At the rev-vdW-DF2 level, a 5-layer stack of H-MoTe2 in AbA BcB AbA BcB CaC stacking (sites lettered from the bottom, anions in capitals) (remark: not checked against measurements; sensitive to the choice of valence shells) shows a distance between neighboring atomic planes at the interface of layers 1 and 2 from the bottom of 3.439 Å, a distance between neighboring atomic planes at the interface of layers 2 and 3 from the bottom of 3.445 Å, a distance between neighboring atomic planes at the interface of layers 3 and 4 from the bottom of 3.442 Å and a distance between neighboring atomic planes at the interface of layers 4 and 5 from the bottom of 3.438 Å. At the r2SCAN+rVV10 level, a 3-layer stack of α-In2Se3 (fourfold side down) in AbBcA CaAbC BcCaB stacking (anion positions in capital letters, lowest atomic plane first) (remark: rough, as the gap is nearly or fully closed) shows a distance between neighboring atomic planes at the interface of layers 1 and 2 from the bottom of 3.133 Å and a distance between neighboring atomic planes at the interface of layers 2 and 3 from the bottom of 3.134 Å. At the rev-vdW-DF2 level, a 6-layer stack of BN in Ab Bc Ab Bc Ca Ab stacking (sites lettered from the bottom, anions in capitals) (remark: not checked against measurements) shows a distance between neighboring atomic planes at the interface of layers 1 and 2 from the bottom of 3.272 Å, a distance between neighboring atomic planes at the interface of layers 2 and 3 from the bottom of 3.258 Å, a distance between neighboring atomic planes at the interface of layers 3 and 4 from the bottom of 3.257 Å, a distance between neighboring atomic planes at the interface of layers 4 and 5 from the bottom of 3.261 Å and a distance between neighboring atomic planes at the interface of layers 5 and 6 from the bottom of 3.272 Å.